Computed values

DFT-PBEsol predicts that a substitutional P impurity in Ag [Fm-3m, no. 225] (remark: not checked against measurements) has a site energy of P relative to its most favourable site, E_f − E_f,min of 0.00 eV. DFT-PBEsol gives a substitutional P impurity in Ru [P6₃/mmc, no. 194] (remark: not checked against measurements) a site energy of P relative to its most favourable site, E_f − E_f,min of 0.00 eV. RPBE gives a P-for-Si substitution in CoSi₂ [Fm-3m, no. 225] (remark: not checked against measurements) a formation energy relative to the most stable P site in the extreme Co-rich limit, where a native defect has zero formation energy of 0.00 eV, a formation energy relative to the most stable P site in the extreme Si-rich limit, where a native defect has zero formation energy of 0.38 eV and an E_f − E_f,min for P sites at mid-range chemical potentials of 0.00 eV. RPBE gives a substitutional P impurity in Mo [Im-3m, no. 229] (remark: not checked against measurements) a site energy of P relative to its most favourable site, E_f − E_f,min of 0.00 eV. DFT-r2SCAN predicts that a P-for-Si substitution in TaSi₂ [P6₂22, no. 180] (remark: not checked against measurements) has a formation energy relative to the most stable P site in the extreme Ta-rich limit, where a native defect has zero formation energy of 0.00 eV, a formation energy relative to the most stable P site in the extreme Si-rich limit, where a native defect has zero formation energy of 0.00 eV and an E_f − E_f,min for P sites at mid-range chemical potentials of 0.00 eV. RPBE predicts that an interstitial P atom in Nb [Im-3m, no. 229] (remark: not checked against measurements) has a site energy of P relative to its most favourable site, E_f − E_f,min of 0.72 eV. DFT-r2SCAN predicts that a P-for-Co substitution in CoSi [P2₁3, no. 198] (remark: not checked against measurements; may not be converged with the cell's size) has a formation energy relative to the most stable P site in the extreme Co-rich limit, where a native defect has zero formation energy of 5.63 eV, a formation energy relative to the most stable P site in the extreme Si-rich limit, where a native defect has zero formation energy of 2.27 eV and an E_f − E_f,min for P sites at mid-range chemical potentials of 3.95 eV. RPBE gives an interstitial P atom in Ni₂Si [Pnma, no. 62] (remark: not checked against measurements; a host atom left its site as it relaxed) a formation energy relative to the most stable P site in the extreme Ni-rich limit, where a native defect has zero formation energy of 4.32 eV, a formation energy relative to the most stable P site in the extreme Si-rich limit, where a native defect has zero formation energy of 2.27 eV and an E_f − E_f,min for P sites at mid-range chemical potentials of 3.29 eV. RPBE gives an interstitial P atom in Au [Fm-3m, no. 225] (remark: not checked against measurements; may not be converged with the cell's size) a site energy of P relative to its most favourable site, E_f − E_f,min of 0.60 eV. DFT-r2SCAN gives P on Al's site in Al3Sc [Pm-3m] (remark: not checked against measurements) a formation energy relative to the most stable P site in the extreme Al-rich limit, where a native defect has zero formation energy of 0.00 eV, a formation energy relative to the most stable P site in the extreme Sc-rich limit, where a native defect has zero formation energy of 0.00 eV and an E_f − E_f,min for P sites at mid-range chemical potentials of 0.00 eV. DFT-PBEsol predicts that an interstitial P atom in TiSi [Pnma, no. 62] (remark: not checked against measurements) has a formation energy relative to the most stable P site in the extreme Ti-rich limit, where a native defect has zero formation energy of 5.43 eV, a formation energy relative to the most stable P site in the extreme Si-rich limit, where a native defect has zero formation energy of 2.10 eV and an E_f − E_f,min for P sites at mid-range chemical potentials of 3.76 eV. RPBE gives substitutional P (P_Nb) in the off-centre configuration in NbSi₂ [P6₂22, no. 180] (remark: not checked against measurements) a formation energy relative to the most stable P site in the extreme Nb-rich limit, where a native defect has zero formation energy of 6.27 eV, a formation energy relative to the most stable P site in the extreme Si-rich limit, where a native defect has zero formation energy of 0.00 eV and an E_f − E_f,min for P sites at mid-range chemical potentials of 3.12 eV. DFT-PBEsol predicts that a P-for-Si substitution in TiSi₂ [Fddd, no. 70] (cell axes in order of increasing length a, b, c) (remark: not checked against measurements) has a formation energy relative to the most stable P site in the extreme Ti-rich limit, where a native defect has zero formation energy of 0.00 eV, a formation energy relative to the most stable P site in the extreme Si-rich limit, where a native defect has zero formation energy of 0.00 eV and an E_f − E_f,min for P sites at mid-range chemical potentials of 0.00 eV. DFT-PBEsol gives P on Si's site in WSi2 [I4/mmm] (remark: not checked against measurements) a formation energy relative to the most stable P site in the extreme W-rich limit, where a native defect has zero formation energy of 0.00 eV, a formation energy relative to the most stable P site in the extreme Si-rich limit, where a native defect has zero formation energy of 0.00 eV and an E_f − E_f,min for P sites at mid-range chemical potentials of 0.00 eV. DFT-r2SCAN predicts that an interstitial P atom in Ir [Fm-3m, no. 225] (remark: not checked against measurements) has a site energy of P relative to its most favourable site, E_f − E_f,min of 1.96 eV. DFT-r2SCAN gives P on Si's site in RhSi [Pnma] (remark: not checked against measurements) a formation energy relative to the most stable P site in the extreme Rh-rich limit, where a native defect has zero formation energy of 0.00 eV, a formation energy relative to the most stable P site in the extreme Si-rich limit, where a native defect has zero formation energy of 0.00 eV and an E_f − E_f,min for P sites at mid-range chemical potentials of 0.00 eV.